Computed values

Crystal, Symmetry, System, Method, Remark, Defect formation energy [eV]
Mg2Sc3Ag3, #2, "neutral Ag on the Mg site (Ag_{Mg}), 32-atom cell, from the pure elements", PBEsol, doubtful: it relaxed to a cell whose proportions differ from the given one's by over 8%, -0.29